Computed values

Within DFT-r2SCAN, the bound vacancy–boron pair in tantalum [P4₂/mnm] (energetically preferred Ta site, 10 Ta in the coordination shell of B) is found to have a smallest ħω of the three localized B modes in a rigid host lattice of 21 meV, a second-lowest of the three local vibrational mode energies of B (host atoms fixed) of 27 meV and a highest B vibrational frequency ħω in the rigid-lattice approximation of 45 meV.